{"compound": "(010)-oriented IrSnTe4 surface", "space_group": "No. 12", "system": "8.2 Å thin film", "method": "MS-PBEl", "work function [eV]": 4.6}
{"compound": "(110)-oriented Pd2NiAu surface", "space_group": "No. 123", "system": "3.9 Å thin film", "method": "GAM", "work function [eV]": 4.9}
{"compound": "(100)-oriented Pt8PdCu2 surface", "space_group": "No. 12", "system": "13.4 Å thin film", "method": "HISS", "work function [eV]": 5.2}
{"compound": "(010)-oriented Ti2NbSn surface", "space_group": "No. 63", "system": "9.6 Å thin film", "method": "PBEsol", "work function [eV]": 4.5}
{"compound": "(11-20)-oriented NbTi2C3 surface", "space_group": "No. 164", "system": "9.2 Å thin film", "method": "PBEsol", "work function [eV]": 3.9}
{"compound": "(010)-oriented SrAg2GaSn surface", "space_group": "No. 44", "system": "4.5 Å thin film", "method": "HSE06", "work function [eV]": 3.5}
{"compound": "NbPt4Pd2", "space_group": "C2/m", "system": "(110) surface, 10.7 Å film", "method": "PBEsol", "work function [eV]": 5.2}
{"compound": "(10-10)-oriented Mg3La3IrPd2 surface", "space_group": "No. 189", "system": "19.4 Å thin film", "method": "r²SCAN", "work function [eV]": 2.8}
{"compound": "(101)-oriented Ti5Sb3 surface", "space_group": "No. 140", "system": "4.8 Å thin film", "method": "r²SCAN", "work function [eV]": 4.3}
{"compound": "(110)-oriented TaPt surface", "space_group": "No. 123", "system": "5.9 Å thin film", "method": "PBEsol", "work function [eV]": 4.6}
{"compound": "(001)-oriented Ti2Se surface", "space_group": "No. 12", "system": "9.1 Å thin film", "method": "PBEsol", "work function [eV]": 3.5}
{"compound": "(100)-oriented ZrTiGeSi3 surface", "space_group": "No. 5", "system": "8.7 Å thin film", "method": "PBEsol", "work function [eV]": 4.1}
{"compound": "Zr2GaN", "space_group": "R3m", "system": "(11-20) surface, 6.4 Å film", "method": "PBEsol", "work function [eV]": 3.1}
{"compound": "(101)-oriented WCo5Al4 surface", "space_group": "No. 123", "system": "10.9 Å thin film", "method": "PBEsol", "work function [eV]": 4.1}
{"compound": "(010)-oriented RhPtGe2 surface", "space_group": "No. 31", "system": "11.1 Å thin film", "method": "HSE06", "work function [eV]": 4.7}
{"compound": "(001)-oriented Zr2CuSi4 surface", "space_group": "No. 63", "system": "5.5 Å thin film", "method": "r²SCAN", "work function [eV]": 4.3}
{"compound": "(100)-oriented Pt3Au2Cu4 surface", "space_group": "No. 12", "system": "12.0 Å thin film", "method": "HSE06", "work function [eV]": 4.7}
{"compound": "(11-20)-oriented TiBiSe2 surface", "space_group": "No. 187", "system": "3.5 Å thin film", "method": "r²SCAN", "work function [eV]": 5.0}
{"compound": "Nb2Co", "system": "(101) film, about 10 Å thick, with Ni for the outermost Co", "method": "PBEsol", "work function [eV]": 4.2}
{"compound": "Fe3Ir", "space_group": "Pmmn", "system": "(100) surface, 4.0 Å film", "method": "r²SCAN", "remark": "doubtful", "work function [eV]": 4.7}
{"compound": "HfZr2TiN4", "space_group": "P-6m2", "system": "(11-20) surface, 7.7 Å film", "method": "optB88-vdW", "work function [eV]": 3.9}
{"compound": "(110)-oriented RuPtP surface", "space_group": "No. 216", "system": "11.8 Å thin film", "method": "LDA", "work function [eV]": 5.2}
{"compound": "Pb2CdS3", "space_group": "Immm", "system": "(100) surface, 6.0 Å film", "method": "PBEsol", "work function [eV]": 4.5}
{"compound": "NiAu2Zn2", "system": "thin (001)-oriented layer, with a thickness of about 11 Å, orientation given in the ordered crystal's own axes", "method": "MS-B86bl", "work function [eV]": 4.3}
{"compound": "(010)-oriented RuNi5 surface", "space_group": "No. 59", "system": "15.0 Å thin film", "method": "r2SCAN+rVV10", "work function [eV]": 4.6}
{"compound": "HfPdSi", "space_group": "P-62m", "system": "(10-10) surface, 18.9 Å film", "method": "r²SCAN", "work function [eV]": 4.2}
{"compound": "(110)-oriented Ca4ZnAl surface", "space_group": "No. 123", "system": "10.4 Å thin film", "method": "PBEsol", "work function [eV]": 3.0}
{"compound": "SrPt2CuSi2", "system": "(10-10) film, about 11 Å thick (on the ordered crystal's own axes)", "method": "HSE12", "work function [eV]": 4.6}
{"compound": "(11-20)-oriented Nb2VWC3 surface", "space_group": "No. 160", "system": "7.7 Å thin film", "method": "r2SCAN+SOC", "work function [eV]": 3.7}
{"compound": "(001)-oriented RuPt2 surface", "space_group": "No. 139", "system": "11.7 Å thin film", "method": "PBEsol", "work function [eV]": 5.6}
{"compound": "Sc4PtCu2Ga", "space_group": "R-3m", "system": "(10-10) surface, 4.0 Å film", "method": "PBEsol", "work function [eV]": 3.3}
{"compound": "(010)-oriented InGa3AsSb3 surface", "space_group": "No. 8", "system": "8.3 Å thin film", "method": "r²SCAN", "work function [eV]": 4.5}